Computed values

- an extra Mo atom in hydrogenated amorphous silicon carbonitride (SiCN:H) with 39% H, charge 0, mean over cells: DD-PBE0 on r2SCAN geometries (remark: not checked against measurements; the glass is a bond-switching model; an electronic state is unsure; a saddle is unconfirmed; a lower path may be missing; charge or spin leaves the guest in some cells) ΔE‡ for 10 Å migration from the lowest-energy site 4.99 eV
- GaN (wurtzite), Y content 8.33% of cation sites, (0001) film, +2% epitaxial strain, one Ga44Y4N48 SQS supercell: r2SCAN+rVV10 (remark: not checked against measurements) clamped static relative permittivity perpendicular to the c axis 10.76, static dielectric tensor component ε_33 at fixed strain 12.04
- amorphous In-Zn-O with In:Zn = 1:3, In atom (bonded to 5 O at 2.04 to 2.46 Å), no defects, quench #2: HSE06 on r2SCAN geometries (remark: such values missed their lab check, which had only other elements; a learned potential made the glass) QCC C_Q for In-115 -228 MHz
- underdense amorphous InGaZnO4 of density 5.24 g/cm³, O atom (neighbours In at 2.07 Å (which has 5 O), In at 2.11 Å (5 O), In at 2.12 Å (6 O)), defect-free quenched configuration #1, spectral broadening 1 eV, measured ZnO peak used as the energy calibration standard: r2SCAN with a full core hole (remark: such values missed their lab check; a learned potential made the glass) O K-edge onset energy (σ = 0.25 Mb) 531.28 eV, O K-edge XAS intensity-weighted average energy (IWAE, 528–548 eV) 538.33 eV, X-ray absorption peak energy E_p (O K edge, 1st of 4 peaks) 532.8 eV, photon energy of O K-edge absorption peak 2 of 4 534.8 eV, position of the 3rd of 4 oxygen K-edge X-ray absorption peaks 538.3 eV, O K-edge XAS peak position (4th of 4 peaks) 543.9 eV
- cubic GaAs, phosphorus-for-gallium substitution, tetrahedral T_d center with net charge +1: HSE06 at r2SCAN's lattice (remark: the cell may be too small) P–As separation averaged over 4 neighbours of the defect's phosphorus atom (64-site supercell, single-k-point sampling) 2.436 Å
- Mg-doped InP (F-43m, 6.1×10²⁰ cm⁻³, 3.12% of In sites substituted), regular array of uncharged dopant atoms, r2SCAN+rVV10-optimized cell of the undoped host, spin-orbit effects omitted: TASK on r2SCAN geometries (remark: not checked against measurements) number of free holes per dopant atom 1
- diamond cubic Si (Fd-3m), Ga on Si's site next to Ge on Si's site, charge -1, atom: Ge with 3 Si at 2.38 Å and 1 Ga at 2.42 Å, part of the defect: r2SCAN ΔSCF (remark: such values missed their lab check; one k-point can split like atoms by about 0.3 eV) Ge 2p core-level shift with respect to Ge_Si in the 0 charge state -0.68 eV, Ge 2p initial-state CLS vs. Ge_Si (q = 0) -0.65 eV, final-state contribution to the Ge 2p core-level shift relative to Ge on the Si site in charge state 0 -0.03 eV
- HfO2 (amorphous) contacted on both sides by Ti3AlC(001), Al atom (bonded to 12 Ti at 2.84 to 3.14 Å; 4.1 Å into the electrode from the electrode's outer plane) in a stack: LAK ΔSCF on r2SCAN geometries (remark: atoms' shifts narrowly missed their lab check; one small model of the interface; the stack's own moments are left out) Al 2p binding energy relative to the Fermi level, calibrated to one measured line 72.19 eV
- amorphous In-Ga-Zn-O (In:Ga:Zn = 5:1:6), In atom (neighbours O at 2.08, 2.12, 2.13, 2.18 and 2.20 Å; nearest metal Zn at 3.04 Å; 4.82 Å from the defect) at an O vacancy (charge +1; the missing O was bonded to 2 In and 2 Zn; nearest metals In at 2.0 Å, Zn at 2.1 Å, In at 2.2 Å, Zn at 2.6 Å and Ga at 3.6 Å): r²SCAN (remark: a learned potential made the glass; this form is never the stable one in HSE06) spin-up minus spin-down s-electron count in the atomic PAW sphere 0.001 electrons, p-projected spin density integrated over the atomic PAW sphere 0.001 electrons, spin-up minus spin-down d occupation in the atom's PAW sphere 0.000 electrons
- COOH(ads) → CO2(ads) + H(ads) on NiSi(010) (Ni/Si termination, b < a < c): rev-vdW-DF2 (remark: not checked against measurements) reaction energy at infinite separation of the adsorbed species -0.47 eV
- surface reaction BC(ads) → B(ads) + C(ads) on Ir(211): optB88-vdW//rev-vdW-DF2 (remark: not checked against measurements) reaction energy at infinite separation of the adsorbed species -0.25 eV
- monoclinic HfO2 (P21/c), Al on Hf's site next to interstitial Li, in its lowest form at each charge: HSE (remark: the supercell may bias an open shell's anisotropy; not checked against measurements) rate of change of the formation energy with equibiaxial tensile strain in (001), charge +1, Fermi level at the top of the valence band 120 meV/%, slope of defect formation energy vs. tensile strain, uniaxial stress along [100], charge +1, Fermi level at the valence band edge 56 meV/%
- vacancy-compensated Mg-doped Hf0.5Zr0.5O2 (monoclinic, P21/c) with 3.12% Mg on cation sites and 1.56% vacancies on O sites, coherent with the (001) plane of the polar phase at +2% biaxial strain, in its own most stable orientation, one SQS supercell (Zr16Hf15MgO63): r2SCAN+rVV10 mean atomic charge of Mg from Bader analysis 1.77 e, mean atomic charge of Hf from Bader analysis 2.72 e, mean atomic charge of Zr from Bader analysis 2.68 e, mean atomic charge of O from Bader analysis -1.36 e
- β-Si3N4 (P6_3/m), gold-for-silicon substitution, total spin moment of 0 μB in the -1 charge state and 1 μB in the -2 charge state, with a metastable structure in the -2 charge state: HSE (remark: the spin is unsure; from an extrapolated curve; such barriers missed their lab check, and real ones can be far lower) classical barrier to hole trapping by the defect in charge state -2, from configuration-coordinate curves 1.46 eV
- 3C-SiC, palladium-for-carbon substitution, μ_i = μ_i(pure element) for every species: HSE (remark: a hybrid suits this metal reservoir poorly; not checked against measurements) defect formation energy E^f for a mid-gap Fermi level 3.51 eV, equilibrium charge state for a mid-gap Fermi level 2 e, E_f(q = +2, E_F = E_VBM) 1.29 eV, E_f(q = +1, E_F = E_VBM) 2.96 eV, E_f(q = 0, E_F = E_VBM) 4.96 eV
- interstitial oxygen in amorphous indium zinc oxide (In:Zn = 1:2), where at net charge 0 the defect is a peroxide dumbbell, its two O ends bound to Zn at 2.04/2.05/2.11 Å and 2.01/2.02 Å respectively: r²SCAN (remark: a learned potential made the glass; not checked against measurements, and a related check on crystals missed; a single hole may be bound too weakly; one site in one model; in a larger cell the conduction band may take its electrons) defect correlation energy U_eff -0.26 eV
- bond scission of adsorbed CH3C(CH3)CH3 that gives CH3C(CH2)CH3* and H* on ruthenium (10-15): optB88-vdW//rev-vdW-DF2 (remark: the same calculation in rev-vdW-DF2 missed its lab check) forward barrier E_a,fwd, referenced to the adsorbed reactant 0.11 eV
- the reaction cyclo[CH(O)CHCHCHCH]* → (Cp)* + O* on Rh(211): optB88-vdW//rev-vdW-DF2 (remark: not checked against measurements) reaction energy at infinite separation of the adsorbed species -0.89 eV
- clean (110) surface of NiAl, surface Ni atom (bonded to 6 Al and 4 Ni, and to Cl of the adsorbate; 0.1 Å below the adsorbate-free surface's top heavy atom; one of 4 alike) beside reacted PCl3 (split into P (on Al and Ni) and 3 × Cl (on Al and Ni)), surface coverage 1.08 nm⁻²: RPBE ΔSCF on r2SCAN+rVV10 geometries (remark: its lab check passed, but had no case like this; other products may be lower) Ni 2p3/2 binding energy (referenced to the Fermi level, calibrated to one measured line) 852.50 eV, XPS chemical shift of Ni 2p3/2 from the substrate component -0.37 eV
- molecular O2 interstitial defect in a-Ga2O3, adjacent to a void, where the charge 0 state is a triplet O2 molecule with no metal bound to either O: DD-PBE0 (remark: a learned potential made the glass; not checked against measurements, and a related check on crystals missed; one site in one model) defect correlation energy U_eff -0.01 eV
- HN(CH3)2 surface species on an WSi2(112) slab (tetragonal, Si-terminated): r2SCAN+rVV10//rev-vdW-DF2 (remark: the same calculation in rev-vdW-DF2 missed its lab check on binding energies) free energy of adsorption with harmonic vibrational contributions at 200 °C and 10 Pa -0.30 eV, free energy of adsorption with harmonic vibrational contributions at 300 °C and 10 Pa -0.05 eV, free energy of adsorption with harmonic vibrational contributions at 400 °C and 10 Pa 0.20 eV
- the gas-phase ion-pair formation e⁻ + nPrOH → C2H5⁻ + CH2OH⁺ + e⁻, parent molecule: 1-propanol: CCSD(T)//ωB97X-D3(BJ) (remark: not checked against measurements) thermochemical threshold at 0 K 11.36 eV
- amorphous In-Ga-Zn-O (In:Ga:Zn = 4:2:3), O atom (bonded to 2 In and 2 Zn at 1.98 to 2.23 Å), no defects, quench #2: r2SCAN with semicore states (remark: such values missed their lab check; a learned potential made the glass) ¹⁷O C_Q 3.54 MHz
- gas-phase EI fragmentation pathway Ni(C2H4)(CO)2 + e⁻ → [Ni(C2H4)(CO)]⁺ + CO + 2e⁻: ωB97M-V//ωB97X-D3(BJ) (remark: not checked against measurements; far from the other functionals; the double hybrid and the other functionals disagree) thermochemical threshold at 0 K 8.23 eV
- layered hexagonal AlN doped with 16.7 cat% B, held flat, 0% biaxial strain relative to the wurtzite phase's (0001) plane, one Al40B8N48 SQS cell: HSE06 on r2SCAN+rVV10 geometries (remark: not checked against measurements) energy referenced to the wurtzite film 360.9 meV per formula unit
- neutral Mg atom interacting with a neutral Sb atom in vacuum, lowest electronic state obtained, classical binary collision, repulsive part of the potential only, magnesium on antimony at rest, incident energy in the lab frame: scalar-relativistic r2SCAN (remark: not checked against measurements; the basis may hold a barely bound electron too tightly) nuclear stopping cross section per target atom at a projectile energy of 3599 eV 536 eV Å²
- 3-hexyne adsorbed on TiN(111), with a full layer of NH in the places of the next N, non-dissociative adsorption, θ = 0.68 nm⁻²: r2SCAN+rVV10 (remark: an idealized termination) net QTAIM charge of the adsorbate -0.01 e, ΔWF on adsorption 0.03 eV
- the gas-phase ion-pair formation e⁻ + NBr3 → NBr2⁺ + Br⁻ + e⁻: B2GP-PLYP-D3(BJ)//ωB97X-D3(BJ) (remark: not checked against measurements) thermochemical threshold at 0 K 7.41 eV
- Se-substitutional Re in freestanding ML 2H-WSe2: HSE (remark: a hybrid suits the metal reservoir poorly; not checked against measurements) formation energy when neutral (from hcp Re and solid Se) 5.74 eV
- antipolar orthorhombic (Pbca) HfO2 with Ca on 3.12% of the cation sites and compensating vacancies on 1.56% of the O sites, clamped to the polar phase's (001) plane at -3% biaxial strain, in its own lowest orientation, one quasi-random Hf31CaO63 cell: r2SCAN+rVV10 (remark: not checked against measurements) minimum pseudocubic lattice parameter 4.871 Å, length of the middle pseudocubic axis 5.078 Å, long-axis lattice parameter of the pseudocubic cell 5.274 Å
- clean Ta-terminated θ-TaN(0001) surface with an adsorbed Al_6 cluster, no reaction with the surface: RPBE (remark: the same calculation in r2SCAN+rVV10 missed its lab check) energy of the heaped or upright form less the flat-lying form 1.61 eV
- HfV2H4 (hafnium vanadium hydride) (I4_1/a), cell and coordinates from the r²SCAN meta-GGA: HSE average Fermi velocity 3.75 ×10⁵ m/s